Calculated properties

r2SCAN + spin-orbit coupling predicts that electrons in BiSb3S6 [P21/m] (remark: The undoped crystal's own electrons and holes change the coefficient by 10 μV/K or more up to 10¹⁸ per cm³ at 900 K, and the second set's often at heavier doping and lower temperature too. Those values hang on the gap, and on giving electrons and holes the same relaxation time. r2SCAN usually makes a gap too narrow. HSE06 gives these bands a gap of 1.24 eV) has a Seebeck coefficient at 600 K (doping 1e+21 per cm³) of -37 μV/K.

r2SCAN + spin-orbit coupling predicts that free holes in InGaAlSb₃ [Imm2] (remark: The undoped crystal's own electrons and holes change the coefficient by 10 μV/K or more up to 10¹⁸ per cm³ at 600 K and up to 10¹⁹ at 900 K, and the second set's often at heavier doping and lower temperature too. Those values, of which some even have their sign reversed, hang on the gap, and on giving electrons and holes the same relaxation time. r2SCAN usually makes a gap too narrow. HSE06 gives these bands a gap of 0.72 eV) has a Seebeck coefficient at 600 K (doping 1e+21 per cm³) of 51 μV/K.

HSE06 + spin-orbit coupling gives free holes in Zn₃(AsO₄)₂·4H₂O [P1̄] (remark: The holes are so heavy that they may hop rather than move in bands, which the calculation assumes) a Seebeck coefficient at 600 K (doping 1e+18 per cm³) of 842 μV/K, a Seebeck coefficient at 600 K (doping 1e+19 per cm³) of 644 μV/K, a Seebeck coefficient at 600 K (doping 1e+20 per cm³) of 446 μV/K and a Seebeck coefficient at 600 K (doping 1e+21 per cm³) of 248 μV/K.

r2SCAN + spin-orbit coupling predicts that n-type carriers in BiInS₂ [C2/c] (remark: The undoped crystal's own electrons and holes change the coefficient by 10 μV/K or more up to 10²¹ per cm³ at 300 K, up to 10²¹ at 600 K and up to 10²¹ at 900 K, and the second set's often at heavier doping and lower temperature too. Those values hang on the overlap, and on giving electrons and holes the same relaxation time. r2SCAN can close a real gap. HSE06 gives these bands no gap) has a Seebeck coefficient at 600 K (doping 1e+21 per cm³) of -1 μV/K.